First-principles data

Crystal; Space group; System; Functional; Remark; Surface energy [J m-2]
Nb₁₂SnSi₅C₆(112̄1); P6̄2m, hexagonal; -; r²SCAN; -; 2.1
ZnInAsSe₃(120); Pmn2₁, orthorhombic; -; r²SCAN+rVV10; -; 0.4
Sr₂GaTaO₆(110); I4/m, tetragonal; -; r²SCAN; -; 1.4
YZr₂NbSnC₃(101̄0); P6₃mc, hexagonal; -; r²SCAN; -; 1.7
Co₂Ga₂GeSb(0001); R3m, rhombohedral; without spin polarization; PBEsol; -; 0.8
Zr₃Mo₂Ga₃B(112̄0); P6₃/mcm, hexagonal; -; PBEsol; -; 2.1
NaNi₂AlO₆(001); Cmcm, orthorhombic; without spin polarization; r²SCAN+U+rVV10; -; 0.6
Sr₃AsBr₃(310); Pm3̄m, cubic; -; r²SCAN; -; 0.4
SrLaNiCu₂(111); Cmcm, orthorhombic; without spin polarization; r²SCAN; -; 0.8
Pd5Ge3; C2/c; (10-1) surface; r²SCAN; -; 1.1
Li₄ZnWO₆(111̄); C2/m, monoclinic; -; r²SCAN; -; 0.8
Ba₂₄IrO(BO₂)(BO₃)₇P₇(201); Cm, monoclinic; -; r²SCAN; may be polar; 0.6
LiVO₃·H₂O(101̄); P2₁/m, monoclinic; -; r²SCAN+rVV10; -; 0.5
Ba₄PtO₆(123̄2); R3̄c, rhombohedral; -; r²SCAN; -; 0.9
HfZr2N; Cmc21; (010) surface; r²SCAN; -; 1.8
DyPaO₄(213); I4₁/amd, tetragonal; -; r²SCAN; -; 1.2
KPtVO₄(001); C2/m, monoclinic; -; r²SCAN+rVV10; -; 0.3
Cu₂BeSiTe₄(110); I4̄, tetragonal; -; r²SCAN; -; 0.5
Dy2O3; Pnma; (100) surface; r²SCAN; -; 1.0
Li₃La₃Ni₂Ge(101̄0); P6̄2m, hexagonal; different cut, spin-unpolarized; r²SCAN; -; 0.8
Ba3Ge(PF6)8; C2; (101) surface; r²SCAN+rVV10; -; 0.1
MgNiIr₅CdB₂(301̄); P2/m, monoclinic; -; r²SCAN; -; 2.0
LuAg₄Sc₃S₈(100); Pm, monoclinic; -; r²SCAN; -; 0.5
RuO₂(100); Pa3̄, cubic; -; r²SCAN; -; 1.8
AcI₃(102); P2₁/m, monoclinic; -; r²SCAN+rVV10; -; 0.2
V₃MoN₅(0001); P6₃mc, hexagonal; -; r²SCAN; -; 2.1
Zr₁₅WO₉N₁₆(112̄0); R3, rhombohedral; -; r²SCAN; -; 1.6
Zr₁₂ZnAl₃(211); Im3̄m, cubic; -; r²SCAN; -; 1.9
m-Ni₄B₃(112̄); -; without spin polarization; r²SCAN; -; 2.1
Th2Tc3CoSi4; Ccce; (010) surface, no spin; r²SCAN; -; 1.6
BaHf₂N₃(011̄2); P3̄m1, trigonal; -; PBEsol; -; 1.1
LaY₇O₁₂(110); C2/c, monoclinic; -; r²SCAN; -; 1.2